compound  symmetry  functional  result
FeCo2Rh9  P4/mmm  r²SCAN  mean Bader basin volume (Fe) 9.9 Å³; mean Bader basin volume (Co) 10.1 Å³; mean Bader basin volume (Rh) 14.5 Å³
ScZrCu  C2/m  r²SCAN  formation energy -0.1 eV/atom
langbeinite-type Cs2Ni2Mo3O12  -  r2SCAN+U  bulk modulus 50 GPa
Ba3CdRuO6  R-3c  r²SCAN  energy above hull 0.0 meV/atom; cohesive energy 5.01 eV/atom; density 6.75 g/cm³
Sr3Ir7Ga2  R-3m  r²SCAN  interband ε2 (0.5 eV) 80; interband ε2 (0.75 eV) 69; interband ε2 (1 eV) 57; interband ε2 (1.25 eV) 47; interband ε2 (1.5 eV) 40; interband ε2 (2 eV) 23
ordered Sr0.5Ca0.5Pt5  Pmmm  r²SCAN  mean Bader basin volume (Sr) 16.9 Å³; mean Bader basin volume (Ca) 13.2 Å³; mean Bader basin volume (Pt) 19.1 Å³
NdGa6  P4/nbm  r²SCAN  states at the Fermi level 0.12 per eV per atom
PbZnO2  Pmn21  r2SCAN+rVV10  mean electron effective mass 0.69 m_e